Simulation summary

HSE06 gives InB₃P₃As in Cm a theoretical band gap of 0.5 eV.